W_Si point defect near the Si4O5N2/Si(001) interface, site in the amorphous Si4O5N2 film, 1.4 Å off interface 2, bonds to 1 nitrogen and 3 oxygen by DFT-HSE06 (remark: one site in one model; this method missed its lab check) → A_iso(183W) of the atom with the highest spin population, q = +1 309.4 MHz